Computed values

compound & symmetry & system & theory & result \\
\hline
Li2HgSiSSe3 & Cm & - & DFT (PBEsol) & lowest optical-branch frequency at the BZ center (negative for an imaginary mode) 40.38 cm^-1; average ε$_∞$ 6.660; n$_{avg}$ (long-wavelength limit, mean over directions) 2.581 \\
GaMg$_2$N$_4$P & Pmn2$_1$, #31 & (001) biaxial strain, ε = +0.8% & DFT (r2SCAN) & lowest optical-branch frequency at the BZ center (negative for an imaginary mode) 155.7 cm^-1; average ε$_∞$ 4.385; n$_{avg}$ (long-wavelength limit, mean over directions) 2.094 \\
As$_2$BiSb & R3m, #160 & uniaxially strained by +1% along [1-100], zero transverse strain & rVV10 & lowest optical-branch frequency at the BZ center (negative for an imaginary mode) 36.69 cm^-1 \\
AgO$_3$Se & P2$_1$/m, #11 & (001) biaxial strain, ε = +3% & DFT (r2SCAN) & lowest optical-branch frequency at the BZ center (negative for an imaginary mode) -231.0 cm^-1 \\
BaAuGa2Si & I4mm & - & DFT (PBEsol) & lowest optical-branch frequency at the BZ center (negative for an imaginary mode) 83.65 cm^-1; basal-plane resistivity due to electron-phonon scattering at room temperature 24.76 μΩ cm; c-axis electron-phonon resistivity at room temperature 44.71 μΩ cm; electron-phonon coupling constant λ 0.522; electronic mean free path ℓ at room temperature 6.757 nm \\
3R β-CCuNS & R3m, #160 & - & DFT (r2SCAN) & lowest optical-branch frequency at the BZ center (negative for an imaginary mode) 119.2 cm^-1; average ε$_∞$ 4.597; n$_{avg}$ (long-wavelength limit, mean over directions) 2.144; optical anisotropy Δn (n$_e$ − n$_o$) 0.555 \\
anti-ReO3 Cu$_3$N & - & [111] axis strained uniaxially by +1.5% & MACE-MPA-0 (machine-learned potential) & lowest optical-branch frequency at the BZ center (negative for an imaginary mode) 83.16 cm^-1 \\
AgO$_4$S & P-1, #2 & (010) biaxial strain, ε = +1.5% & PET-OMAD-S (machine-learned potential) & lowest optical-branch frequency at the BZ center (negative for an imaginary mode) 62.10 cm^-1 \\
AlIn$_4$Sb$_5$ & I-4, #82 & - & DFT (r2SCAN) & lowest optical-branch frequency at the BZ center (negative for an imaginary mode) 52.60 cm^-1; direction-averaged lattice contribution to the thermal conductivity at room temperature 11.05 W m-1 K-1; κ$_{lat}$ ⊥ c at room temperature 11.19 W m-1 K-1; lattice thermal conductivity κ$_L$ along c at room temperature 10.77 W m-1 K-1; directionally averaged lattice thermal conductivity at room temperature without isotope scattering 11.10 W m-1 K-1 \\
CdSe & Fm-3m & +1% biaxial strain in the (001) plane & hybrid DFT (HSE06) & lowest optical-branch frequency at the BZ center (negative for an imaginary mode) 63.78 cm^-1 \\
AgCuGeSSe$_3$Sr & P1, #1 & - & MACE-MPA-0 (machine-learned potential) & lowest optical-branch frequency at the BZ center (negative for an imaginary mode) 32.78 cm^-1 \\
HfRu$_2$Ti & Fm-3m, #225 & under biaxial strain of +2.4% in the (001) plane, other dimensions fixed & DFT (PBEsol) & lowest optical-branch frequency at the BZ center (negative for an imaginary mode) 161.8 cm^-1 \\